Calculated properties

With PBEsol, we obtain for a slab model of the (010) surface of titanium monosilicide (TiSi) (≈12 Å thick, Ti → Zr substitution at the outermost Ti sites) an average nearest-neighbor distance ⟨dNN⟩ of 2.629 Å, a thickness d from the bottommost to the topmost atom of 10.85 Å and a nearest-neighbor distance between a substituted site and the rest of the film of 2.641 Å.

Calculations on rhombohedral CGe₄Si₃(112̄0) (#160) (slab thickness = 7.5 Å) with r2SCAN yield an average nearest-neighbor distance ⟨dNN⟩ of 2.214 Å, a film thickness (nucleus to nucleus) of 6.768 Å and a shortest interatomic distance d_min of 1.863 Å.

Calculations on trigonal CN₂Ti₃(101̄0) (#164) (slab thickness = 5.2 Å) with PBE yield an average nearest-neighbor distance ⟨dNN⟩ of 1.934 Å, a film thickness (nucleus to nucleus) of 4.010 Å and a shortest interatomic distance d_min of 1.901 Å.

Calculations on a nanosheet of monoclinic ordered SnS₀.₅Se₁.₅ (#11) (2-layer slab) with r2SCAN+D3(BJ) yield an average nearest-neighbor distance ⟨dNN⟩ of 2.640 Å, a thickness d from the bottommost to the topmost atom of 9.488 Å and an average layer spacing d_avg of 6.213 Å.

With PBE, we obtain for monoclinic CuGaSSe(010) (#9) (slab thickness = 7.8 Å) an average nearest-neighbor distance ⟨dNN⟩ of 2.293 Å, a film thickness (nucleus to nucleus) of 6.449 Å and a shortest interatomic distance d_min of 2.201 Å.

Calculations on the (100) surface of SnP (I4mm) (7.7 Å film) with PBE yield an average nearest-neighbor distance ⟨dNN⟩ of 2.596 Å, a film thickness (nucleus to nucleus) of 5.643 Å and a shortest interatomic distance d_min of 2.576 Å.

With PBEsol, we obtain for L10 NiPt(110) (#123) (slab thickness = 7.6 Å) an average nearest-neighbor distance ⟨dNN⟩ of 2.552 Å, a film thickness (nucleus to nucleus) of 5.614 Å and a shortest interatomic distance d_min of 2.528 Å.

Calculations on the (001) surface plane of orthorhombic CoNiAs₂ (cobalt nickel arsenide) (#58) (slab thickness = 5.4 Å) with PBE yield an average nearest-neighbor distance ⟨dNN⟩ of 2.313 Å, a film thickness (nucleus to nucleus) of 3.647 Å and a shortest interatomic distance d_min of 2.270 Å.